r2SCAN gives ZrTiNb4N6 [C2] a shortest Nb–neighbor distance in the first coordination shell of 2.139 Å and a distance from niobium to the furthest atom in its first coordination sphere of 2.306 Å.
r²SCAN+D3(BJ) predicts that Sn2S3Se [P3m1] (at 1.5 GPa) has an a of 3.597 Å, a cell length c of 12.05 Å, a density ρ of 5.072 g/cm^3, an average nearest-neighbor distance of 2.629 Å and a mean distance d_avg of the 6 nearest atoms from the Sn site of 2.637 Å.